LDA on r2SCAN+rVV10 geometries predicts that a freestanding (001)-oriented tetragonal ZrO₂ (P42/nmc) thin film with a thickness of 2 cation layers (indexed in a 3.6 × 3.6 × 5.2 Å basis, double-sided H₂O adsorption, 2 per side per 26 Å² cell) (remark: not checked against measurements; it may have no barrier to the lower form; only metastable) has an energy relative to the bulk monoclinic (P21/c) phase and free H2O at 0 K of -340.9 meV per cation.

PBEsol on r2SCAN+rVV10 geometries predicts that an isolated slab with 8 metal-atom layers built from bulk P21/c Hf₀.₅Zr₀.₅O₂ in the (101) orientation (Hf/Zr alternating plane by plane, after adsorption of 3 H₂O per side per 41 Å² cell) (remark: not checked against measurements) has an energy relative to the bulk monoclinic (P21/c) phase and free H2O at 0 K of -11.2 meV per cation.